First-principles data

Ga adatom on free-standing 1H-MoTe$_{2}$ monolayer with a Mo monovacancy
functional: r2SCAN+rVV10
remark: not checked against measurements; the highest hop lies on one face, not in the crossing; assumes that the spin changes freely; leaving the opening costs more
penetration barrier through the sheet from the most stable site: 2.07 eV